{"formula": "TS of the ligand exchange WH(O)F3(g) + AlH3(g) → WH2(O)F2(g) + AlH2F(g)", "case": "on the singlet surface", "xc": "ωB97X-V", "d(W–F) of the breaking bond [Å]": 1.90, "W-F Mayer bond order (breaking bond)": 0.92, "d(Al–H) of the breaking bond [Å]": 2.73, "Al-H Mayer bond order (breaking bond)": 0.03, "r(W–H) for the bond being formed [Å]": 1.71, "forming-bond W-H Mayer BO": 0.92}
{"formula": "exit-channel complex of the gas-phase W(CH3)3F3 + Al(CH3)3 → W(CH3)4F2 + Al(CH3)2F ligand exchange", "case": "in the singlet electronic state", "xc": "ωB97X-D3(BJ)", "interatomic distance R(W-F) for the bond cleaved during the reaction [Å]": 2.20, "MBO of the W–F bond that breaks in the reaction": 0.33, "interatomic distance R(Al-C) for the bond cleaved during the reaction [Å]": 3.37, "MBO of the Al–C bond that breaks in the reaction": 0.00, "W-C internuclear distance for the bond formed in going from reactants to products [Å]": 2.11, "W–C Mayer BO (bond made in the reaction)": 1.21}